NaCaCdInBr₆ in #146
functional: LDA
heat of formation: -1.7 eV per atom

Sr2ZrNbO6 in Pm, on the lattice of Sr2ZrTiO6
functional: r²SCAN
average nearest-neighbour interatomic distance: 2.038 angstrom
avg. NN distance at the Nb site (5 neighbors): 2.005 angstrom

MgAl2O4 in Cmcm, -0.5% uniaxial strain along [001]
functional: G0W0+BSE
RI at 589 nm (incl. excitons): 1.764
experiment: unstrained MgAl2O4 (cubic spinel, Fd-3m): refractive index 1.72 (ceramic)

BaCaAsF in #129
functional: r²SCAN+SOC
cell volume per atom: 27 A^3/atom

InGa₆P₇ in #44
functional: GFN1-xTB (tight binding)
cell volume per atom: 23 A^3/atom

Sn₂PtS₄Se₂ in #12, -0.5% (100) biaxial strain
functional: r²SCAN+D3(BJ)
remark: without LO-TO splitting
top zone-centre optical mode: 326 cm^-1

TaAu in Cmme, at 10 GPa
functional: PBEsol
mean density of states in a window of roughly ±0.2 eV centred on E_F: 0.674 states/eV per atom
mean magnitude of the group velocity on the Fermi surface: 4.984 10⁵ m/s

Pt2Mo-type VNi₂ in #71
functional: r²SCAN
bulk resistivity at room temperature: 14 μΩ cm